Calculated properties

1. C14H12CdN8S2 (space group No. 2): r2SCAN+SOC band gap E_g including spin-orbit coupling (r2SCAN) 2.08 eV
2. LiYHf2N4 (space group Cmcm): r2SCAN r2SCAN band gap without spin-orbit coupling 0.51 eV
3. BaPd2Al2 (space group No. 139): r2SCAN 450 nm reflectance 60 %, 550 nm reflectance 73 %, 633 nm reflectance 75 %, 650 nm reflectance 75 %
4. Gd2Ag (space group No. 139): r2SCAN lightness (L*) 78, CIE 1976 a* coordinate -3, b* 1, CIELAB chroma C* 3
5. aminopyrine (space group No. 4): r2SCAN+rVV10 energy offset between the first and second valence bands 0.00 eV
6. Ho3PON4 (space group No. 140): r2SCAN shifted to the HSE06 gap RI at 589 nm (polarization ⊥ c) 2.48, n (E ∥ c, λ = 589 nm) 2.50
7. Pb2Mn3O8 (space group No. 12): r2SCAN+U+rVV10 electron effective mass at 13° from the c axis 1.1 m_e, electron m* (∥ b) 1.3 m_e, effective electron mass at 13° to the a* axis 1.9 m_e
8. CHKN4O (space group No. 14): r2SCAN+rVV10 m_e* (DOS) 5.2 m_e, N_c at 300 K 2.9e+20 cm^-3, spacing of the two lowest CBs 0.00 eV, valence-band hole effective mass 4.9 m_e, m_dh* 6.2 m_e, VB effective density of states at 300 K 3.9e+20 cm^-3